Computed values

When O trapped at a vacancy of Pt in PtAl2 (Fm-3m) (O next to 3 Al, including the vacancy's formation, O taken from H2O with release of H2, removed Pt referred to the pure element) is calculated with r2SCAN+rVV10 on rescaled r2SCAN geometries (remark: not checked against measurements), the E_sol (no ZPE) is 2.14 eV and the impurity solution energy after r2SCAN zero-point correction is 1.90 eV.
We ran r2SCAN meta-GGA on Ta substituting for W in WSi2 (tungsten silicide) (No. 139) (element-rich limits at μ_i = μ_i(pure element) or where a vacancy formation energy reaches zero, other compounds neglected) (remark: not checked against measurements; may not be converged with the cell's size) and found that its heat of solution of bulk tantalum at the W-rich limit is -0.23 eV and its heat of solution of bulk tantalum at the Si-rich limit is -1.17 eV.
When B in an interstitial position in Ti (titanium) (No. 194) (energetically favored site, boron surrounded by 6 Ti, supplied by B2H6 decomposition giving off H2) is calculated with PBEsol on rescaled r2SCAN geometries (remark: the same calculation in r2SCAN missed its lab check on heats of solution), the E_sol (no ZPE) is -0.13 eV and the impurity solution energy after r2SCAN zero-point correction is -0.46 eV.
We ran PBE0-D3(BJ) on r2SCAN+rVV10 geometries on one triplet O2 molecule in methyl-terminated OSG (SiCOH) with Me/Si = 1.0 (Si22C22O33H66 cell) (min.-energy site, 1 cell, d(center–nearest atom) = 2.47 Å in pristine glass, min. contact d(O···H) = 2.75 Å) (remark: not checked against measurements; the glass is a bond-switching model; the search can miss sites where the gas takes an electron or reacts) and found that its energy of solution from the gas phase (negative if energetically favourable) is -0.15 eV.